DFT results

CsHg (space group R-3m) / r2SCAN+rVV10 / ΔE vs. competing phases 16 meV/atom / total DOS at the Fermi energy 0.59 per eV per atom
PdSbTe (space group P213) / r2SCAN meta-GGA / ΔE vs. competing phases -34 meV/atom / total DOS at the Fermi energy 0.44 per eV per atom
PbThF6 (space group P21/m) / r2SCAN+rVV10 / ΔE vs. competing phases 17 meV/atom
sodium molybdate (space group Fddd, orthorhombic) / r2SCAN meta-GGA / ΔE vs. competing phases 37 meV/atom
Mg10Pd9Au2 (space group I4/mmm, tetragonal) / r2SCAN meta-GGA / ΔE vs. competing phases 11 meV/atom / total DOS at the Fermi energy 0.29 per eV per atom
YInF6 (space group Amm2, orthorhombic) / r2SCAN+rVV10 / ΔE vs. competing phases 55 meV/atom
Li2PbZnO4 (space group I-4, tetragonal) / r2SCAN+rVV10 / ΔE vs. competing phases 43 meV/atom
NaBaAl4O6N (space group P31c) / r2SCAN meta-GGA / ΔE vs. competing phases 9 meV/atom
LiAl(CO3)2 (space group R-3, rhombohedral) / r2SCAN meta-GGA / ΔE vs. competing phases -48 meV/atom
NiSi3As (space group P-3m1, trigonal) / r2SCAN meta-GGA / ΔE vs. competing phases 30 meV/atom / total DOS at the Fermi energy 0.12 per eV per atom
Tc2Al2GeSi (space group Pc) / r2SCAN meta-GGA / ΔE vs. competing phases 37 meV/atom
Y3ThN4 (space group Pm-3m, cubic) / r2SCAN meta-GGA / ΔE vs. competing phases 5 meV/atom / total DOS at the Fermi energy 0.17 per eV per atom